Calculated properties

With HSE06 on r2SCAN geometries, we obtain for an O atom (of a hydroxyl; neighbours Ga at 1.87 Å (which has 4 O), In at 2.19 Å (6 O); H at 0.989 Å; 0.99 Å from the defect) at interstitial H (charge -1; as a hydroxyl; nearest metals Ga at 2.5 Å, In at 2.7 Å, In at 2.8 Å, In at 3.0 Å and Ga at 3.0 Å) in amorphous In-Ga-Zn-O (In:Ga:Zn = 2:3:1) (remark: such values missed their lab check; a learned potential made the glass; it may ionize in a larger cell; metals trap two of the electrons, and in HSE06 such forms are almost never as stable as charge +1) a ¹⁷O quadrupole coupling constant (C_Q) of -5.36 MHz and an asymmetry η_Q of the quadrupole coupling tensor of 0.89.
Calculations on an O atom (bonded to 3 Ga at 1.82 to 1.92 Å) in amorphous In-Ga oxide (In:Ga = 1:5) (defect-free, quenched sample 7) with LAK on r2SCAN geometries (remark: such values missed their lab check; a learned potential made the glass) yield a ¹⁷O quadrupole coupling constant (C_Q) of 4.51 MHz.